DFT results

Rb₂U₃TcO₁₂ in R3̄m; r2SCAN shifted to the HSE06 gap; real part of the refractive index at 589 nm with the electric field perpendicular to c: 2.15; refractive index along the c axis at 589 nm: 2.26
Rb₃Ag₄Br₉ in R3̄m; r2SCAN+rVV10; percentage of solar radiation absorbed by an opaque slab: 74 %; visible light transmittance of a 10 nm film: 94 %; hyperbolic spectral bandwidth Δ(ħω): 0.00 eV; mean imaginary part of the interband dielectric function from 800 to 2500 nm: 6.1